compound	case	theory	distance from the Ar solute to the nearest Cu atom [angstrom]	Ar solute charge from Bader analysis [e]	Voronoi volume of the Ar solute [Å3]
Ar segregated at the Σ5 (310)[001] symmetric tilt grain boundary in fcc Cu	solute at its minimum-energy site, area per solute 0.81 nm²	DFT (r2SCAN)	2.69	-0.11	16.2